Calculated properties

r2SCAN run on Ba₁₆GdSc₁₅O₄₀ [Pm, no. 6], (010) surface finished: specific surface energy = 0.92 J/m2
r2SCAN run on La₄Sc₄PS₁₀Cl [P1, no. 1], (001) surface (remark: may be polar) finished: specific surface energy = 0.71 J/m2
r2SCAN run on Hf2Ta4Rh5Ir2Sb7 [P1], (031) surface (remark: may be polar) finished: specific surface energy = 1.80 J/m2
r2SCAN run on ordered Ta₀.₅Nb₀.₅B [Pmn2₁, no. 31], (111) surface finished: specific surface energy = 3.45 J/m2
r2SCAN run on La2NTe [P4/nmm], (001) surface finished: specific surface energy = 0.33 J/m2
r2SCAN run on LaCu₃Ti₄O₁₂ [Im3̄, no. 204], (110) surface finished: specific surface energy = 1.25 J/m2
r2SCAN+rVV10 run on KAc₃Te₄ [P6₃/mmc, no. 194], (0001) surface finished: specific surface energy = 0.43 J/m2
r2SCAN+rVV10 run on HfSe₂Cl₂ [C2/m, no. 12], (001) surface finished: specific surface energy = 0.13 J/m2
r2SCAN run on Li₄Zn₅Ga₂SiAs₈ [P4̄2m, no. 111], (111) surface (remark: may be polar) finished: specific surface energy = 0.71 J/m2
r2SCAN run on Ba₃SrZr₄O₁₁Te [P4/nmm, no. 129], (110) surface (remark: may be polar) finished: specific surface energy = 1.04 J/m2
r2SCAN run on TiTa₆Fe₆ [R3̄m, no. 166], (011̄5) surface finished: specific surface energy = 2.94 J/m2
r2SCAN run on Sm₂O₂(CO₃) [Cmcm, no. 63], (310) surface finished: specific surface energy = 0.85 J/m2
r2SCAN+rVV10 run on ZnHfN₂ [P3m1, no. 156], (011̄1) surface (remark: may be polar) finished: specific surface energy = 1.97 J/m2
r2SCAN run on HoNi₂B₂ [C2/c, no. 15], (111̄) surface, spin polarization neglected finished: specific surface energy = 1.88 J/m2
r2SCAN run on SmF3 [Pnma], (201) surface finished: specific surface energy = 0.85 J/m2
r2SCAN run on Mn₃Co₂As₅ [P6₃/mmc, no. 194], (101̄6) surface finished: specific surface energy = 1.00 J/m2
r2SCAN+rVV10 run on Cs₂SnWN₄ [Imm2, no. 44], (100) surface finished: specific surface energy = 0.32 J/m2
r2SCAN run on CuAl2PN4 [I-42m], (101) surface (remark: may be polar) finished: specific surface energy = 2.59 J/m2
r2SCAN run on HfCuSi [Pnma, no. 62], (001) surface finished: specific surface energy = 2.07 J/m2
r2SCAN run on MgPtGa₂ [Cmcm, no. 63], (112) surface finished: specific surface energy = 1.05 J/m2
r2SCAN run on Ba₆Sr₄V₆O₂₅ [P3, no. 143], (101̄0) surface finished: specific surface energy = 0.68 J/m2
r2SCAN+U run on Sr₃Fe₂TiO₈ [P4/mmm, no. 123], (201) surface finished: specific surface energy = 1.14 J/m2
r2SCAN+U+rVV10 run on MnAlI3 [R-3], (10-14) surface (remark: perhaps lowered by a distortion) finished: specific surface energy = 0.18 J/m2
r2SCAN run on ordered ZnSnAs₀.₅P₁.₅ [C2, no. 5], (201) surface finished: specific surface energy = 0.84 J/m2